First-principles data

r2SCAN+rVV10 predicts that an antiparallel bilayer of PtS2 on GaS sliding from AbbA BaC to AbbA CbA stacking (sites lettered from the bottom, anions in capitals, strained to a common lattice) (remark: not checked against measurements) has a sliding barrier (out of AbbA CbA stacking) of 16.15 meV per unit cell, a sliding barrier per area (out of AbbA CbA stacking) of 1.479 meV/Å² and a sliding barrier (out of AbbA BaC stacking) of 14.98 meV per unit cell.